| formula | functional | remark | log10(k1/s⁻¹), forward step, T = 200 °C | log10(k1/s⁻¹), forward step, T = 300 °C | log10(k1/s⁻¹), forward step, T = 400 °C | log10(k_rev/s⁻¹) at 300 °C, per site at unit coverages |
|---|---|---|---|---|---|---|
| CH2C(C)NC* → CH2CC* + CN* on Co/Si-terminated CoSi(100) | harmonic transition-state theory on rev-vdW-DF2 | this method missed its lab check on barriers | 3.8 | 5.7 | 6.9 | 8.6 |